With HSE, we obtain for In6CPN (space group P-1) (remark: doubtful: it includes the strain energy of another functional's geometry) a formation energy referenced to the C2/m phases of In6CN2 and In6CP2 of 28.42 meV per atom.